First-principles data

## YSO [C2/m], Cm order with 54% unlike pairs
r2SCAN results
remark: doubtful: it includes the strain energy of another functional's geometry
energy relative to the Cm ordering with 82% unlike pairs: 270.8 meV per atom

## NiAg2Cu2Ir2 [P1], Cm order with 46% unlike pairs
MACE-MPA-0 (machine-learned potential) results
energy relative to the Cm ordering with 82% unlike pairs: -89.03 meV per atom